DFT results

formula; symmetry; system; method; remark; mean electron mass [m_e]
chalcopyrite silver aluminum telluride; -; under biaxial strain of +1.5% in the (100) plane; DFT (PBEsol); -; 0.10
Mg3Al3Si2TaO14; P321, #150; -; DFT (PBEsol); doubtful; 2.87
MgGaF5 (magnesium gallium fluoride); C2/c, #15; -; r2SCAN meta-GGA; -; 0.57
C18H10I2N2; P2_1/c, #14; -; r²SCAN+D3(BJ); doubtful: two programs disagree under rVV10; 3.53
BaCa3O12; C2; -; optB88-vdW; -; 2.48
β-acetonitrile (C2H3N); -; at 4 GPa; GLLB-SC; -; 1.10
MgCu2SiSSe3; Cm, #8; under biaxial strain of -0.8% in the (001) plane; WC; -; 0.16
C22H18B2; P2_1/c, #14; at 4 GPa; HSE06+D3; -; 1.40
beta-quartz germanium dioxide; -; -; HSE06 hybrid DFT; -; 0.39
SrCF; C2/m; -4.5% biaxial strain in the (001) plane, other dimensions held; SCAN+rVV10; -; 0.80
potassium carbonate; P2_1/m, #11; using the Ag2CO3 cell parameters; TASK; -; 2.11
Ge2SnSiO8; Imm2, #44; -; DFT (PBEsol); -; 0.25